Simulation summary

[r²SCAN on r²SCAN+rVV10 geometries] slab model of the orthorhombic Pca21 ZrO2 (001) surface (free-standing, 6 cation layers), pristine surfaces, polar along [001], lateral lattice parameters relaxed, initial cell areas, faces identified by the initial polarization (remark: not checked against measurements): parent-crystal ΔE vs. bulk monoclinic (P21/c) = 50.0 meV per cation
[PBEsol + Boltzmann transport with a constant mean free path] Ta5N6 [P63/mcm], r2SCAN structure (remark: not checked against measurements): transverse orbital magnetoresistance ratio averaged over three axes for field times mean free path of 100 T nm = 2.1 %, transverse orbital magnetoresistance ratio averaged over three axes for field times mean free path of 1000 T nm = 36 %, ordinary (orbital) longitudinal magnetoresistance averaged over three axes at a field–mean-free-path product of 100 T nm = 0.94 %, ordinary (orbital) longitudinal magnetoresistance averaged over three axes at a field–mean-free-path product of 1000 T nm = 15 %
[r²SCAN on HSE06 geometries] wurtzite GaN, Ga_i, charge +2, spin 1/2, about C3v symmetry, nucleus: N with 4 Ga at 1.94 to 1.95 Å, 4.91 Å from the atom with the most spin, mean of 3 alike: ¹⁴N nuclear quadrupole coupling constant = 0.18 MHz, atomic spin population (Voronoi partitioning) = 0.010 electrons
[LC-ωPBE-D3(BJ)/SMD//B3LYP-D4 with no outer waters] aqueous equilibrium [SbF3(OH)]⁻ + HF ⇌ [SbF4(H2O)]⁻ (remark: not checked against measurements, and ωB97M-V/SMD's mean absolute error on binding constants is 8.1 log units): logarithm of the equilibrium constant (log_10 K) at 25 °C = 3.1